Simulation summary

an isolated pair of neutral Ga and Lu atoms (lowest electronic state found, relative to the separate atoms) was studied in scalar-relativistic ωB97M-V (remark: not checked against measurements), where its pair potential V(r) at r = 0.35 Å equals 7765.2 eV, its pair potential V(r) at r = 0.4 Å equals 5222.1 eV, its pair potential V(r) at r = 0.45 Å equals 3645.2 eV, its pair potential V(r) at r = 0.5 Å equals 2614.8 eV, its pair potential V(r) at r = 0.6 Å equals 1403.6 eV and its pair potential V(r) at r = 0.7 Å equals 765.9 eV.
Within scalar-relativistic Hartree-Fock, the As + Zr system (two neutral atoms in free space) (lowest state found, E(AB) − E(A) − E(B)) (remark: not checked against measurements) is found to have a pair potential V(r) at r = 1.3 Å of 48.83 eV, a pair potential V(r) at r = 1.4 Å of 32.64 eV, a pair potential V(r) at r = 1.5 Å of 21.58 eV, a pair potential V(r) at r = 1.6 Å of 14.16 eV, a pair potential V(r) at r = 1.8 Å of 5.534 eV and a pair potential V(r) at r = 2 Å of 1.509 eV.
the Ar + Sr system (two neutral atoms in free space) (lowest state found, E(AB) − E(A) − E(B)) was studied in scalar-relativistic Hartree-Fock (remark: not checked against measurements), where its pair potential V(r) at r = 0.25 Å equals 7550.5 eV, its pair potential V(r) at r = 0.3 Å equals 4943.5 eV, its pair potential V(r) at r = 0.35 Å equals 3436.8 eV, its pair potential V(r) at r = 0.4 Å equals 2482.7 eV, its pair potential V(r) at r = 0.45 Å equals 1771.7 eV and its pair potential V(r) at r = 0.5 Å equals 1291.4 eV.
Within scalar-relativistic Hartree-Fock, the Ni + La system (two neutral atoms in free space) (lowest state found, E(AB) − E(A) − E(B)) (remark: not checked against measurements) is found to have a pair potential V(r) at r = 0.3 Å of 9472.9 eV, a pair potential V(r) at r = 0.35 Å of 6363.1 eV, a pair potential V(r) at r = 0.4 Å of 4453.6 eV, a pair potential V(r) at r = 0.45 Å of 3123.8 eV, a pair potential V(r) at r = 0.5 Å of 2227.4 eV and a pair potential V(r) at r = 0.6 Å of 1223.7 eV.
Within scalar-relativistic PBE0, the N + Re system (two neutral atoms in free space) (lowest state found, E(AB) − E(A) − E(B)) (remark: not checked against measurements; lacks spin-orbit coupling, which matters here) is found to have a pair potential V(r) at r = 1.4 Å of -2.719 eV and a pair potential V(r) at r = 1.5 Å of -4.597 eV.
Within scalar-relativistic ωB97M-V, an isolated pair of neutral C and Sr atoms (lowest electronic state found, relative to the separate atoms) (remark: not checked against measurements) is found to have a pair potential V(r) at r = 1.5 Å of 3.360 eV, a pair potential V(r) at r = 1.6 Å of 1.818 eV, a pair potential V(r) at r = 1.8 Å of 0.200 eV and a pair potential V(r) at r = 2 Å of -0.974 eV.
the Mn + Ag system (two neutral atoms in free space) (lowest state found, E(AB) − E(A) − E(B)) was studied in scalar-relativistic PBE0 (remark: not checked against measurements), where its pair potential V(r) at r = 0.25 Å equals 11875.4 eV, its pair potential V(r) at r = 0.3 Å equals 7616.6 eV, its pair potential V(r) at r = 0.35 Å equals 5120.2 eV, its pair potential V(r) at r = 0.4 Å equals 3566.0 eV, its pair potential V(r) at r = 0.45 Å equals 2560.4 eV and its pair potential V(r) at r = 0.5 Å equals 1889.9 eV.
Within scalar-relativistic ωB97M-V, an isolated pair of neutral Cr and Zn atoms (lowest electronic state found, relative to the separate atoms) (remark: not checked against measurements) is found to have a pair potential V(r) at r = 0.6 Å of 625.6 eV, a pair potential V(r) at r = 0.7 Å of 359.0 eV, a pair potential V(r) at r = 0.8 Å of 219.3 eV, a pair potential V(r) at r = 0.9 Å of 138.4 eV, a pair potential V(r) at r = 1 Å of 88.91 eV and a pair potential V(r) at r = 1.1 Å of 57.83 eV.